HSE06 on r2SCAN geometries run on InGaZnO4 in the amorphous state, Zn atom (bonded to 6 O; 3.18 Å from the defect) at interstitial H (charge -1; as H on metal; nearest metals Ga at 1.7 Å, Zn at 1.7 Å, Zn at 2.8 Å, Ga at 3.1 Å and Zn at 3.2 Å) (remark: such values missed their lab check; a learned potential made the glass; usually not the lowest form at this charge) finished: C_Q (e²qQ/h) of ⁶⁷Zn = 16.0 MHz